Computed values

## OH-terminated α-cristobalite SiO2(101) bearing 4.9 single Si–OH groups per square nanometer, N atom (in C3H9AlNO; bonded to 2 H and Al; accepting an H bond from O) of the adsorbed product of the step O-AlMe(OiPr)* + NH3 → O-Al(NH2)(OiPr)* + CH4 (earlier: AlMe2(OiPr) monomer binds at O-H and loses Me as CH4), adsorbed at a surface density of 0.61 × 10¹⁴ per cm²
HSE06 ΔSCF on r²SCAN+rVV10 geometries results
remark: not checked against measurements; the product may have lower forms
core-level N 1s binding-energy shift (relative to N bonded to 3 H in gaseous NH3): -1.49 eV

## NH2- and NH-covered beta-phase Si3N4(0001) (6.0 and 6.0 per nm², respectively), N atom (in ClH7HfN3Si; bonded to 2 H, Si and Hf) of the adsorbed product of the step Hf-N-H* + SiH2Cl2 → Hf-N-SiH2Cl* + HCl (earlier: HfCl4 binds at N-H and loses Cl as HCl, then NH3 replaces the grafted group's Cl with NH2, releasing HCl (three times)), adsorbed at a surface density of 0.67 × 10¹⁴ per cm²
r²SCAN ΔSCF on r²SCAN+rVV10 geometries results
remark: not checked against measurements; the product may have lower forms
core-level N 1s binding-energy shift (relative to N bonded to 3 H in gaseous NH3): -3.53 eV
initial-state part of the N 1s shift (relative to N bonded to 3 H in gaseous NH3): -1.08 eV
final-state (screening) part of the N 1s shift (relative to N bonded to 3 H in gaseous NH3): -2.45 eV